DFT results

otherwise bromine-terminated Si(001) 2x1 surface, reaction BH3(g) → BH2* + H* (dissociative adsorption) at the two atoms of one dimer (bare Si and bare Si), 2.36 nm² cell
functional: r2SCAN+rVV10
zero-point correction to the reaction energy (from the separated reactants to the product): 0.07 eV

bare Mo(110) slab, intact adsorbed MeSH, coverage 0.89 per nm²
functional: r2SCAN on r2SCAN+rVV10 geometries
remark: at best metastable, as a reacted form is lower
work function with the adsorbate: 3.82 eV

amorphous Si3N4 with 4.3 NH2 and 4.3 NH per 100 Å² of surface, reaction [C4H10N]H* + RuO4 → [C4H10N]ORuO2(OH)* at a full inhibitor layer of butylamine (bound by BuNH2 → C4H11N*; 1.7 per nm²), less one molecule per cell,, 1.16 nm² cell, gas at 10 Pa
functional: transition-state theory on optB88-vdW//r2SCAN+rVV10
remark: not checked against measurements; a higher saddle may lie on the way; a lower path may exist; an unconfirmed saddle; its edge-sharing tetrahedra may be unusually reactive; one patch of a glass that a learned potential made; the adsorbed precursor is ionized, so this holds only at about one per cell; the slab has a lower form; with estimated vibrations
log10 of the net rate per site in s⁻¹, ignoring competing reactions (150 °C): -0.7
log10 of the net rate per site in s⁻¹, ignoring competing reactions (250 °C): -0.4
log10 of the net rate per site in s⁻¹, ignoring competing reactions (350 °C): -0.4

gas-phase dissociative electron attachment e⁻ + Sn(SiMe3)Cl3 → SnCl3⁻ + SiMe3
functional: B2GP-PLYP-D3(BJ)//ωB97X-D3(BJ)
remark: not checked against measurements
thermochemical threshold energy at 0 K: -0.94 eV

gas-phase reaction MoF5(SMe) → MoF5 + SMe
functional: r2SCAN-D4//PBE0-D3(BJ)
remark: not checked against measurements
bond dissociation enthalpy at 298 K: 170.7 kJ/mol

rutile TiO2 with 1 Al for Ti and 1 interstitial H in 8 formula units, lowest arrangement found, (110) film clamped to the lattice of RuO2, space group P1
functional: DFT-LDA
remark: not checked against measurements
theoretical band gap: 2.20 eV

amorphous Si:H at 10 at.% H concentration (cell composition H12Si108), reaction Si-Si + H2O → Si-OH + H-Si of one molecule with one Si-Si bond, at one 2.34 Å bond picked as typical, with the attacked Si bonded to 4 Si, and the leaving Si to 4 Si at angles of 106°, 106° and 109° to the bond
functional: transition-state theory on r2SCAN+rVV10
remark: not checked against measurements; a learned potential made the glass; other bonds change too; some cells of the glass have a lower form; may be several orders of magnitude too high; the highest of 2 saddles; a higher saddle may lie on the way; no tunnelling or back reaction
log10 of the rate per bond in s⁻¹ (in equilibrium with the gas at 1 bar, 25 °C): -26.4

bond scission of adsorbed RhF2 that gives RhF* and F* on rhodium (111)
functional: RPBE//rev-vdW-DF2
remark: this method puts whole depositions too far uphill
reaction energy (each species adsorbed separately): 0.10 eV